Within PBE, ordered Hf0.25Zr0.25Ti0.5W2 [P3m1] (-1.2% biaxial strain in the (0001) plane) is found to have a near-Fermi-level density of states (DOS, window half-width ≈ 0.4 eV) of 0.592 states/eV per atom, a strain energy E_s of 6.064 meV atom⁻¹ and an average in-plane stress (tensile positive) of -4.557 GPa.